Formula; System; Functional; Remark; Result
HCOO adsorbed on the Rh(111) surface with 1.9 preadsorbed acetylacetonate ligands per nm²; 1.57 nm² cell, acac: acetylacetonate; RPBE//rev-vdW-DF2; the same calculation in rev-vdW-DF2 missed its lab check on clean surfaces; energy of formation from H2O(g), CH4(g) and H2(g) 2.26 eV
Ru(CH3C(CH2)CH3)Cl(CO)3 adsorbed on a (110)-oriented RuAl substrate with a mixed Al/Ru terminating layer; -; r2SCAN+rVV10//rev-vdW-DF2; "the same calculation in rev-vdW-DF2 missed its lab check; a ligand is bound by another atom than usual; the slab's lower magnetic state isn't used"; formation energy relative to Ru(s), CH4(g), H2O(g), HCl(g) and H2(g) 4.44 eV
BHOC(CF3)(CHC(CF3)(O)) adsorbed on the Ir (100) facet; -; RPBE//rev-vdW-DF2; the same calculation in rev-vdW-DF2 missed its lab check; E_f vs. BH3(g), H2O(g), CH4(g), HF(g) and H2(g) 9.46 eV